HSE06 on r²SCAN geometries run on amorphous oxide of In and Zn in the atomic ratio 1:5, Zn atom (bonded to 4 O; 2.10 Å from the defect) at an O vacancy holding one H (charge +1; as H on metal; the missing O was bonded to 4 Zn; nearest metals Zn at 1.9 Å, Zn at 2.0 Å, Zn at 2.1 Å, Zn at 2.1 Å and Zn at 3.5 Å) (remark: such values missed their lab check; a learned potential made the glass) finished: ⁶⁷Zn quadrupolar coupling constant C_Q = 19.9 MHz
PBEsol on HSE06 geometries run on monoclinic ZrO₂, pair made of niobium on the zirconium site and yttrium on the zirconium site (NbZr–YZr), charge -1, spin 1/2, about C1 symmetry, nucleus: O with 3 Zr at 2.12 to 2.29 Å and 1 Nb at 2.20 Å, 2.2 Å from the atom with the most spin finished: isotropic ¹⁷O HFCC = 0.98 MHz, A_dip(¹⁷O) (A∥ = A_iso + 2A_dip) = -3.28 MHz, ∫(ρ↑ − ρ↓) dV over the atom's Voronoi cell = 0.032 electrons
RPBE ΔSCF on r²SCAN+rVV10 geometries run on bare Rh(111) surface, Hf atom (bonded to 3 N, H and C, and to 3 Rh of the surface) of intact adsorbed HfCp(NMe2)3, coverage 1.01 per nm² (remark: not checked against measurements; partly dissociated, with a bond stretched by over 18%; less sure for a transition metal in a compound) finished: core-level Hf 4f7/2 binding-energy shift (relative to Hf bonded to 3 N and 5 C in gaseous HfCp(NMe2)3, after adding the adsorbate-free surface's work function) = -0.05 eV
PBEsol ΔSCF on r²SCAN geometries run on sapphire (Al₂O₃), pair made of lanthanum on the aluminum site and zinc on the aluminum site (LaAl–ZnAl), charge -1, atom: Al with 6 O at 1.84 to 1.98 Å, 2.8 Å from the defect (remark: such values missed their lab check, which had only other elements) finished: Al 2p core-level binding energy shift from the defect-free crystal = -0.64 eV
r²SCAN on HSE06 geometries run on monoclinic HfO2 (P21/c), Al on Hf's site next to Nb on Hf's site, charge -1, spin 1/2, about C1 symmetry, nucleus: O with 2 Hf at 2.04 to 2.11 Å and 1 Nb at 2.06 Å, 2.06 Å from the atom with the most spin finished: ¹⁷O quadrupolar coupling constant CQ = -1.34 MHz, ∫(ρ↑ − ρ↓) dV over the atom's Voronoi cell = 0.027 electrons
r2SCAN run on Ta₂C (P-3m1), magnesium on the tantalum site (MgTa) (remark: not checked against measurements) finished: Mg impurity formation energy, referenced to bulk Mg and bulk Ta = 2.27 eV
harmonic transition-state theory on rev-vdW-DF2 run on Ni(CH₂CHCH₂)₂* → Ni(CH₂CHCH₂)(CH₂CHCH)* + H* on Al/Ni-terminated NiAl(110) with 2.1 preadsorbed CH₂CHCH₂ per nm², 0.94 nm² cell (remark: this method missed its lab check on clean surfaces' barriers; may be too fast, as any rise to the separated fragments isn't counted) finished: log10 of the rate constant of the forward reaction in s⁻¹ at 200 °C = 7.5, log10 of the rate constant of the forward reaction in s⁻¹ at 300 °C = 8.7, log10 of the rate constant of the forward reaction in s⁻¹ at 400 °C = 9.6
LDA run on barium-doped Hf₀.₅Zr₀.₅O₂ in the polar Pca2_1 phase, Ba on 6.25% of cation sites with compensating V_O on 3.12% of O sites, (001) film at 0% biaxial strain, one quasi-random Hf15Zr15Ba2O62 cell (remark: not checked against measurements) finished: mean static dielectric constant at fixed strain = 23.3, ε⊥ (static, normal to the film plane, fixed strain) = 25.3, mean optical dielectric constant = 5.27, εaa(0) at fixed strain, a being the long axis = 21.1, strain-clamped static dielectric constant εbb = 23.6, static dielectric constant along the polar c axis at fixed strain = 25.3
r2SCAN run on wurtzite AlN (P6₃mc), pair made of boron on the aluminum site and lithium on the aluminum site (BAl–LiAl), charge -2, C1 symmetry, atom: the defect's B, with 4 N as neighbours finished: on-site force constant along the stiffest axis (all other atoms fixed) = 21.8 eV/Å², on-site IFC (intermediate axis, other atoms fixed) = 13.3 eV/Å², smallest eigenvalue of the on-site force-constant matrix with all other atoms held fixed = 11.1 eV/Å²
r²SCAN+rVV10//rev-vdW-DF2 run on dissociation of adsorbed HI into adsorbed H and I on Si-terminated NiSi₂(111) precovered with 6.9 I per nm², 1.15 nm² cell (remark: the same calculation in rev-vdW-DF2 missed its lab check on clean surfaces' barriers; an adsorbed state may be short-lived) finished: intrinsic activation energy of the surface step, from the adsorbed reactant = 0.52 eV
PBEsol on rescaled r²SCAN geometries run on one carbon atom introduced into the amorphous W₃₆Si₁₄N₅₀ structure, mean over cells, without zero-point energy (remark: not checked against measurements; a cell of the glass isn't fully settled; the settled glass's own saddles weren't calculated, which makes the barrier unsure; a most stable site has a host atom moved to another place, and a lower one may have been missed; the glass itself settled at a site, which makes this unsure; the glass itself settled at a saddle, which makes this unsure; leaves out a cell with no converged saddle; for H in metallic glasses such barriers are mostly above the measured ones; a learned potential made the glass) finished: activation energy of the diffusion coefficient = 3.17 eV
rev-vdW-DF2 run on α-cristobalite SiO₂(101) surface with 4.9 single silanol groups per nm², band of the O-H stretch of weakly hydrogen-bonded OH bonded to Si (mixed with the O-H stretch of OH bonded to Si; one mode per cell) at the reacting site after the step B-O-H* + HfCl4 → B-O-HfCl3* + HCl (earlier: BCl3 binds at O-H and loses Cl as HCl, then H2O replaces the grafted group's Cl with OH, releasing HCl (twice)), 1.6 nm² cell (remark: such values missed their lab check in r2SCAN+rVV10; the product may have lower forms) finished: harmonic vibrational wavenumber ν̃ = 3628 cm-1
DD-PBE0 on HSE06 geometries run on diamond cubic Si, pair made of bismuth on a lattice site and carbon on a lattice site (BiSi–CSi), charge 0, spin 1/2, about C3v symmetry finished: total spin population on the Bi atoms = 0.08 electrons, total spin population on the C atoms = 0.26 electrons, total spin population on the Si atoms = 0.66 electrons
HSE06 run on interstitial C near SiO₂ on the (0001)/(000-1) faces of 4H-SiC, model 3, 1.9 Å into the 4H-SiC from interface 1, the Si face, (0001), of 4H-SiC against SiO2, bonded to 1 C + 2 Si at charge +2, bonded to 4 Si at charge -2 (remark: one site in one model; the defect moves or rebonds away from this site; its depth differs with its charge; this method missed its lab check; includes rebonding) finished: ε_vert(+1 → 0) − E_VBM of 4H-SiC = 2.02 eV, reorganization energy in the final charge state, q = +1 → 0 = 0.84 eV, ε_vert(0 → +1) − E_VBM of 4H-SiC = 0.57 eV, reorganization energy in the final charge state, q = 0 → +1 = 0.61 eV, ΔQ (+1/0) = 10.1 amu^½ Å
HSE06 run on a-In-Sn-O (In:Sn = 5:1) containing an H_i defect, mean over sites (remark: a learned potential made the glass; not checked against measurements) finished: smallest single-jump barrier for the proton to move to another O, charge +1 = 0.64 eV
ωB97X-D3(BJ) run on transition state of the gas-phase protolysis InCp + HI → InI + CpH, singlet path finished: magnitude of ν_imag = 883 cm-1, Hirshfeld fragment charge (first reactant) = 0.11 e
r²SCAN-D4//ωB97X-D3(BJ) run on product complex of the gas-phase ligand exchange Ir(Me-amd)(CO)2 + Zn(C2H5)2 → Ir(C2H5)(CO)2 + Zn(Me-amd)(C2H5), singlet; Me-amd: N,N'-dimethylacetamidinate (remark: not checked against measurements) finished: H − H(separated reactants) at 298 K = -129.8 kJ/mol
G0W0@ωB97X-D3(BJ)//ωB97X-D3(BJ) run on gaseous SiHFCl, name: chlorofluorosilyl radical (remark: not checked against measurements) finished: ionisation energy of occupied level 7, counted from the highest, degenerate levels grouped = 16.4 eV, ionisation energy of occupied level 8, counted from the highest, degenerate levels grouped = 16.7 eV, ionisation energy of occupied level 9, counted from the highest, degenerate levels grouped = 19.0 eV, ionisation energy of occupied level 10, counted from the highest, degenerate levels grouped = 19.3 eV, ionisation energy of occupied level 11, counted from the highest, degenerate levels grouped = 25.9 eV, ionisation energy of occupied level 12, counted from the highest, degenerate levels grouped = 37.6 eV
r²SCAN+rVV10 run on clean Ge(001)-(2×1) apart from the reaction site, reaction Ga(C2H5)2* → GaC2H5* + H* + C2H4(g) (β-hydride elimination; the group's β H atom goes to a surface Ge atom that is three or more bonds from its site) at the two atoms of one dimer (Ge-Ga(C2H5)2 and Ge-H), 2.56 nm² cell (remark: the surface rearranged as it relaxed) finished: zero-point energy difference between transition state and initial state = -0.15 eV, change in zero-point energy on reaction to the separated products = -0.16 eV
LAK on r²SCAN geometries run on amorphous oxide of Ga and Zn in the atomic ratio 1:1, Ga atom (neighbours O at 1.80, 1.81, 1.87 and 1.94 Å; nearest metal Zn at 3.11 Å; 3.86 Å from the defect) at an O vacancy holding one H (charge 0; as H on metal; the missing O was bonded to 2 Ga and 2 Zn; nearest metals Ga at 1.7 Å, Ga at 1.9 Å, Zn at 2.2 Å, Zn at 2.4 Å and Zn at 3.5 Å) (remark: not checked against measurements; a learned potential made the glass; the isotropic part lacks core polarization; this form is never the stable one in HSE06) finished: ⁶⁹Ga isotropic hyperfine coupling constant = 60.6 MHz, smallest-magnitude principal value of the ⁶⁹Ga hyperfine tensor = 57.5 MHz, ⁶⁹Ga hyperfine coupling Ayy (intermediate-magnitude principal value) = 57.8 MHz, ⁶⁹Ga hyperfine principal value (largest in magnitude) = 66.4 MHz
ωB97M-V//r²SCAN+rVV10 run on adsorbate-free AlSb(110), reaction Al(CH3)3(g) → Al(CH3)2* + CH3* (dissociative adsorption; Al(CH3)2 goes to the Sb atom and CH3 to the Al atom) at two bonded surface atoms (bare Al and bare Sb), 1.61 nm² cell (remark: r2SCAN+rVV10 missed its lab check on barriers) finished: barrier height referenced to the adsorbed state = 0.09 eV, energy of the transition state above the separated reactants = -1.15 eV, activation energy of the reverse reaction = 0.38 eV
PBEsol run on (10-10) face of GaN whose topmost Ga atoms each carry one OH and whose topmost N atoms each carry one H, band of the torsion of OH bonded to Ga (5 modes per cell), 1.0 nm² cell (remark: not checked against measurements) finished: integrated IR absorption intensity per cell, polarised along the surface normal = 31 km/mol
RPBE//rev-vdW-DF2 run on reaction CO* → C* + O* on Si-terminated TaSi2(10-12) precovered with 5.9 O per nm², 1.53 nm² cell (remark: not checked against measurements; the surface itself rearranges) finished: surface reaction energy ΔE, each adsorbate in its own cell = -1.03 eV
HSE06 run on interstitial H near the interface of amorphous Al2O3 on ZnO(11-20), 4.2 Å into the amorphous Al2O3 from interface 2, bonded to 1 O at charge +1, bonded to 1 Al at charge -1 (remark: one site in one model) finished: M_tot (spin) for charge state +1 = 0.00 μB, nearest-neighbor distance of the H atom, to O, charge state +1 = 0.976 Å, partial charge of the hydrogen atom from intrinsic atomic orbitals, charge state +1 = 0.40 e